La3AgSiS7 [P63], Si vacancy defect | r2SCAN with HSE06 band edges (remark: further charges may be stable) | no. of unpaired electrons for defect charge +2 0.00 | no. of unpaired electrons for defect charge +1 1 | no. of unpaired electrons for defect charge 0 0.00 | no. of unpaired electrons for defect charge -2 0.00 | no. of unpaired electrons for defect charge -4 0.00
LaGaOS2 [Pbcm], F atom occupying an O lattice site, under the most favorable growth conditions for the defect | r2SCAN with HSE06 band edges | E_form (EF at midgap) 1.50 eV
Ga3O3(PO4) [R3m], vanadium atom occupying a Ga lattice site | r2SCAN with HSE06 band edges | no. of unpaired electrons for defect charge +2 0.00 | no. of unpaired electrons for defect charge +1 1 | no. of unpaired electrons for defect charge 0 2
BaTeS3 [Pnma], F atom occupying a S lattice site, Wyckoff 8d, x = 0.12, y = 0.51, z = 0.84, optimal growth conditions for forming this defect | r2SCAN+rVV10 with HSE06 band edges | E_form (EF at midgap) 1.30 eV
zinc-blende Si0.5Ge0.5, P–vacancy complex (P_Si–Vac_Ge), compositionally ordered alloy | HSE06 (remark: P_Si–v_Ge(-1) can rearrange into a lower defect; P_Si–v_Ge(-2) can rearrange into a lower defect) | (-/2-) defect level above the top of the valence band 1.02 eV | (-/2-) defect level below the bottom of the conduction band 0.07 eV
ordered Mg0.25Cd0.5Zn0.25O [Imma], antisite Cd on the Zn sublattice, under the most favorable growth conditions for the defect | r2SCAN with HSE06 band edges | E_form (EF at midgap) 0.07 eV
indium tungsten oxide (In6WO12) [R-3], antisite In on the W sublattice | r2SCAN with HSE06 band edges (remark: further charges may be stable) | no. of unpaired electrons for defect charge +1 0.00 | no. of unpaired electrons for defect charge 0 1 | no. of unpaired electrons for defect charge -3 0.00
beta-SrGe(PO4)2, neutral Ge vacancy defect, under germanium-rich conditions | r2SCAN | net moment change 0.0 μB
calcium copper rhodium oxide (CaCuRhO4) [Imma], (110) face, top layer 2 O, then CuRh | r2SCAN | electron work function 5.80 eV
orthorhombic SiSe2 [Ibam], Br on Se's site | DD-RSH-CAM | (+/0) defect level above the top of the valence band 2.00 eV | (+/0) defect level below the bottom of the conduction band 1.48 eV | (0/-) defect level above the top of the valence band 2.52 eV | (0/-) defect level below the bottom of the conduction band 0.95 eV
intermetallic VOs(111) [Pm-3m], top layer half a layer of Os, then V | r2SCAN | surface energy 3.24 J m-2
intermetallic Sc3Pd12Sn [P4/mmm], neutral Sc vacancy defect, 1a position, fractional coordinates 0, 0, 0, scandium-rich environment | r2SCAN | formation energy without structural relaxation 4.97 eV | net moment change 0.0 μB
Sr2AlNbO6 [Fm-3m], La on Sr's site | r2SCAN with HSE06 band edges (remark: further charges may be stable) | zero-phonon energy for hole capture at a centre of charge 0 3.95 eV | E_rel (h⁺ capture at q = 0) 0.86 eV | mean phonon energy of the q → q + 1 hole-capture transition with q = 0 86 meV | crossing-point barrier for nonradiative multiphonon hole capture by the center in charge state 0 2.81 eV | PL peak position for radiative hole capture by the 0 charge state 3.10 eV | luminescence band width at 300 K for capture of a hole by the defect with charge 0 0.66 eV
hexagonal La2O3 [P-3m1], N–Zr complex (N_O–Zr_La) | HSE06 | (3+/0) defect level above the top of the valence band 2.07 eV | (3+/0) defect level below the bottom of the conduction band 3.24 eV | (0/2-) defect level above the top of the valence band 4.91 eV | (0/2-) defect level below the bottom of the conduction band 0.39 eV
MgGe2O5 [P-1], native Ge interstitial, under the most favorable growth conditions for the defect | r2SCAN with HSE06 band edges | formation energy in the +4 charge state with the Fermi level at the valence band maximum -6.59 eV | formation energy in the +2 charge state with the Fermi level at the valence band maximum -0.83 eV | formation energy in the +1 charge state with the Fermi level at the valence band maximum 3.23 eV | formation energy in the 0 charge state with the Fermi level at the valence band maximum 6.18 eV
ordered BaZr0.5Ti0.5O3 [Fm-3m], F atom occupying an O lattice site | r2SCAN with HSE06 band edges (remark: further charges may be stable) | zero-phonon energy for hole capture at a centre of charge 0 3.66 eV | E_rel (h⁺ capture at q = 0) 0.84 eV | mean phonon energy of the q → q + 1 hole-capture transition with q = 0 82 meV | lower bound on the Huang–Rhys factor S for hole capture in charge state 0 10.1 | crossing-point barrier for nonradiative multiphonon hole capture by the center in charge state 0 2.39 eV | PL peak position for radiative hole capture by the 0 charge state 2.83 eV